DFT results

r2SCAN predicts that MoNbTi3Si3 (No. 99) (on the lattice of Ti3NbMoAl3) has a mean distance to the nearest neighbour of 2.680 Å and a mean distance from the Si site to its 12 nearest neighbours of 2.847 Å. vdW-DF3-opt1 gives Y6C3Se2S (No. 12) a density of states within about 0.4 eV of the Fermi level of 0.146 states/eV per atom and an energy of mixing from Y2CS and Y2CSe in the R-3m structure of 5.200 meV/atom. PBEsol predicts that ordered In0.4Ga0.2Al0.4P (No. 160) has a bulk modulus of 77 GPa. SOGGA11 gives IrPd2Mo (No. 63) a longitudinal speed of sound in a polycrystal of 4.932 km/s, a transverse speed of sound in a polycrystal of 2.401 km/s and an elastic Debye temperature of 326.6 K. rMS-RPBEl predicts that Ga2ZnAuBa (No. 119) has a volume of 23 Å³ per atom. r2SCAN+rVV10 predicts that ordered ZnS0.5Se0.25Te0.25 (No. 38) has an electron effective mass of 0.16 electron masses. PET-MAD-S 1.6 (machine-learned potential) predicts that ordered Cs0.4Li0.6At (No. 12) (+2.4% biaxial strain in the (100) plane) (remark: doubtful: it relaxed to a cell whose proportions differ from the given one's by over 8%) has a volume of 45 Å³ per atom. HSE06 gives Co2RuScC (No. 123) (-1% biaxial strain in the (001) plane) a density of states within about 0.2 eV of the Fermi level of 0.279 states/eV per atom, a spin polarisation near the Fermi level of 31.71 % and a largest spin moment on one atom of 1.652 μB. PBEsol gives ordered ZrTa0.5Nb0.5O4F (No. 3) (+2.25% biaxial strain in the (001) plane) a lowest optical phonon at the zone centre (negative if imaginary) of 98.41 cm⁻¹. LDA gives AuAgS2 (No. 12) (+2% uniaxial strain along [100], other dimensions held) a lowest optical phonon at the zone centre (negative if imaginary) of 51.97 cm⁻¹. HISS predicts that MoTa2Se4Te2 (No. 156) has a density of states within about 0.2 eV of the Fermi level of 0.530 states/eV per atom. WC predicts that Al2STe2 (No. 44) has a volume of 29 Å³ per atom. rVV10 predicts that ReMoS3Te (P3m1) (at 1.5 GPa) has a volume of 19 Å³ per atom. PET-OMAD-S (machine-learned potential) gives SrIrGe2 (R-3m) a lowest optical phonon at the zone centre (negative if imaginary) of 68.97 cm⁻¹. PBEsol predicts that Si3Ge2Sn (No. 156) (-1.6% uniaxial strain along [0001]) has a density of states within about 0.2 eV of the Fermi level of 0.096 states/eV per atom, an energy relative to the unstrained cell of 2.678 meV/atom and a uniaxial stress, positive in tension of -2.282 GPa. r2SCAN+rVV10 gives LuAcTe3 (No. 63) a hole mass (harmonic mean over directions) of 0.354 m_e. PET-OMAD-S (machine-learned potential) gives ordered Zr0.5Ti0.5N (No. 59) a volume of 11 Å³ per atom. PET-OMat-S (machine-learned potential) predicts that ordered Sr0.5Ca0.5W0.5Mo0.5O4 (No. 82) has a lowest optical phonon at the zone centre (negative if imaginary) of 77.75 cm⁻¹. r2SCAN+SOC gives IrRuY (No. 74) a formation energy of -0.6 eV per atom. PBEsol predicts that ordered In0.25Ga0.5Al0.25As (No. 156) has a formation energy of -0.3 eV per atom. MS1 predicts that GaFrS2 (No. 15) has an electron effective mass of 0.30 electron masses. PBEsol predicts that AlCa3N3 (No. 123) (+2% uniaxial strain along [001], other dimensions held) has a lowest optical phonon at the zone centre (negative if imaginary) of 116.3 cm⁻¹. DD-r2SCANH predicts that ordered LiGaS0.5Te1.5 (No. 5) has a computed smallest direct gap of 3.156 eV. r2SCAN+rVV10 predicts that Ga3B2P5 (No. 44) has a hole mass (harmonic mean over directions) of 0.364 m_e.